Calculated properties

compound & space group & case & functional & remark & result & measured \\
\hline
CsV2CTe2 & P4/mmm & - & r2SCAN meta-GGA & the magnetic order is undecided & net moment 0.00 μB per atom & - \\
potassium hexafluoroaluminate & Fm$\bar{3}$m & - & r2SCAN meta-GGA & - & theoretical band gap 7.42 eV & - \\
Fe$_{7}$Nb$_{4}$Zr$_{2}$ & R$\bar{3}$m & (01$\bar{1}$5)-oriented surface & r2SCAN meta-GGA & - & surface energy 2.56 J/m² & - \\
In$_{7}$Pd$_{10}$ & Cm & - & r2SCAN meta-GGA & - & density 10.46 g/cm³; energy above competing phases 35 meV/atom; cohesive energy 3.95 eV/atom; states at Fermi level 0.36 per eV per atom & - \\
Mn2FeGa7N10 & P-4m2 & - & r2SCAN meta-GGA & - & shear modulus 87 GPa; Young's modulus 227 GPa & - \\
TiHf$_{3}$N$_{5}$ & P2$_{1}$/m & - & r2SCAN meta-GGA & - & net moment 0.00 μB per atom & - \\
Sc2VTe5 & C2/m & - & HSE06+D3 & - & theoretical band gap 0.00 eV & - \\
c-zirconium dioxide & - & - & HSE06 hybrid DFT & - & theoretical band gap 4.98 eV & band gap 5.8 eV (cubic fluorite, indirect) \\